Calculated properties

## [Al(C₂H₄NO₂)(H₂O)₄]²⁺ in aqueous solution, octahedral, singlet, ligand bound by 1 amine N and 1 carboxyl O; ligand, in any protonation state: glycinate
B3LYP-D4/C-PCM with 12 explicit outer waters results
mean length of the Al–O bonds to the ligand's carboxyl donors: 1.880 Å
mean aluminum–amine nitrogen bond length: 2.030 Å
d_avg(Al–OH₂): 1.910 Å
nHB donated to outer-shell waters: 9
number of solute–outer water hydrogen bonds with the solute as acceptor: 3